Calculated properties

We ran DFT-HSE06 on the NaAuC2(110) surface (space group P4/mmm, no. 123) (thickness t = 5.3 Å) and found that its theoretical minimum direct band gap is 3.101 eV.